First-principles data

ωB97M-V//r²SCAN+rVV10 run on CdF2 (111), reaction Cd* + 2 F* + 2 Sn(acac)2(g) → Cd vacancy + Cd(acac)2(g) + 2 SnF(acac)(g) at a top Cd atom (originally bonded to 7 F), in-plane supercell area: 1.50 nm2 (remark: r2SCAN+rVV10 missed its lab check on which materials etch) finished: net reaction energy per atom removed = 3.48 eV
ωB97M-V//r²SCAN+rVV10 run on fivefold-coordinated site on ScF3(100), reaction Sc* + 3 F* + 3 Zn(C2H5)2(g) → Sc vacancy + Sc(C2H5)3(g) + 3 ZnF(C2H5)(g) at a top Sc atom (originally bonded to 5 F), in-plane supercell area: 1.62 nm2 (remark: r2SCAN+rVV10 missed its lab check on which materials etch; includes a rearrangement of the surface; the vacancy's form may be peculiar to r2SCAN+rVV10) finished: net reaction energy per atom removed = 9.64 eV